{"compound": "Ti3ZnC", "space_group": "Pm-3m", "method": "PET-OMat-S (machine-learned potential)", "volume [Å³/atom]": 14.5}
{"compound": "Zr2NiAu", "space_group": "P4mm", "method": "DFT (PBEsol)", "volume [Å³/atom]": 17.7}
{"compound": "Na2BaSiSe4", "space_group": "I-42m", "method": "mBEEF", "volume [Å³/atom]": 28.5}
{"compound": "K2HSCl", "space_group": "P21/m", "method": "vdW-DF3-opt1", "volume [Å³/atom]": 24.8}
{"compound": "VCrNi8", "space_group": "P4/m, #83", "method": "DFT (LDA)", "volume [Å³/atom]": 10.2}
{"compound": "ZnCd5Se6", "space_group": "C2, #5", "method": "hybrid DFT (HSE06)", "volume [Å³/atom]": 24.8}
{"compound": "FrRbK2OCl2", "space_group": "I4mm", "method": "DFT (r2SCAN)", "volume [Å³/atom]": 32.8}
{"compound": "Pt5Al", "space_group": "P-62m, #189", "method": "PET-OMat-S (machine-learned potential)", "volume [Å³/atom]": 15.4}
{"compound": "Sn2Pb3Si3", "space_group": "Cmm2, #35", "system": "biaxially strained by +0.5% in the (001) plane", "method": "hybrid DFT (HSE06)", "volume [Å³/atom]": 30.9}
{"compound": "La2Se3", "space_group": "R-3c, #167", "method": "rMS-RPBEl", "volume [Å³/atom]": 34.1}
{"compound": "Si2CGe", "space_group": "P3m1, #156", "method": "MS1", "volume [Å³/atom]": 15.3}
{"compound": "Si2SnGe", "space_group": "Cc, #9", "system": "ε_[001] = +1%, uniaxial", "method": "DFT (PBEsol)", "volume [Å³/atom]": 23.9}
{"compound": "In4GaP3Sb2", "space_group": "R3m", "system": "-0.8% biaxial strain in the (11-20) plane", "method": "r2SCANh+SOC", "volume [Å³/atom]": 27.7}
{"compound": "Al4PAs3", "space_group": "I-42m, #121", "method": "DFT (r2SCAN)", "volume [Å³/atom]": 22.2}
{"compound": "Li5PSe", "space_group": "P4/mmm, #123", "method": "DFT (PBEsol)", "volume [Å³/atom]": 14.9}
{"compound": "B2PAs", "space_group": "I-42d, #122", "system": "biaxially strained by +1.6% in the (100) plane", "method": "GFN1-xTB (tight binding)", "volume [Å³/atom]": 12.8}
{"compound": "SiSn", "space_group": "P63mc, #186", "system": "biaxially strained by -1.5% in the (0001) plane", "method": "DFT (LDA)", "volume [Å³/atom]": 25.2}
{"compound": "LaRhPdAu", "space_group": "Pmmm", "method": "TPSS", "volume [Å³/atom]": 18.7}
{"compound": "Hg4Se3Te", "space_group": "R3m, #160", "system": "biaxially strained by +2.4% in the (11-20) plane", "method": "SG4", "volume [Å³/atom]": 31.1}
{"compound": "CoPd7", "space_group": "Fm-3m", "method": "DFT (LDA)", "volume [Å³/atom]": 13.8}
{"compound": "BaSnF6", "space_group": "R-3m, #166", "system": "ε_[11-20] = +1%, uniaxial", "method": "r2SCAN+SOC", "volume [Å³/atom]": 15.2}
{"compound": "Pd3FeZn2", "space_group": "P4/mmm, #123", "method": "DFT (PBEsol)", "volume [Å³/atom]": 13.6}
{"compound": "Sc2HfZrTi4Sb4", "space_group": "Amm2, #38", "method": "DFT (r2SCAN)", "volume [Å³/atom]": 20.6}
{"compound": "Zn2Ge", "space_group": "Fm-3m, #225", "method": "PET-OMAD-S (machine-learned potential)", "volume [Å³/atom]": 17.6}